MgZnO2 in C2/m, at 2.5 GPa | PBEsol | volume: 9.4 Å³/atom